Simulation summary

Task: estimate the DFT-PBEsol result for orthorhombic Mn2AsP (Pmc21, No. 26) (periodic 3/3 multilayer).
Answer: formation enthalpy -0.53 eV/atom

Task: estimate the DFT-PBE result for tetragonal Bi2O2Te (I4/mmm, No. 139).
Answer: formation enthalpy -0.90 eV/atom

Task: estimate the DFT-PBE result for tetragonal copper silver aluminum selenide CuAgAl2Se4 (I-4, No. 82) (periodic 1/1 multilayer).
Answer: formation enthalpy -0.61 eV/atom

Q: What does DFT-PBE give for Sn2Pb2Se2TeS (P4/mmm) (2 + 2 superlattice)?
A: The formation enthalpy is -0.42 eV/atom.